First-principles data

Formula  Case  Theory  Remark  Co-adsorption energy of both molecules before reaction (negative if bound) [eV]  Reaction energy (from the separated reactants to the separated products) [eV]  Reaction energy (from the separated reactants to the separated products, at the best site found) [eV]  Reaction energy (from the separated reactants to the adsorbed products, before desorption) [eV]  Desorption energy of the gaseous product [eV]
amorphous SiO2 surface bearing 1.4 free OH groups per square nanometer  etch step (*O)3Si(OH) + HF(g) + H2O(g) → (*O)2SiF(OH) + *OH + H2O(g) (HF breaking the Si-O back bond, with H2O as the proton's relay), Si site, reactant r(Si-O) = 1.62, 1.64, 1.64, 1.66 Å, rupture of the 1.66 Å bond, A_cell = 1.45 nm²  r2SCAN+rVV10  not checked against measurements; one patch of a glass that a learned potential made; one site of one small amorphous model; the surface is metastable, as it has a lower form  -1.23  -2.25  -2.32  -2.94  0.70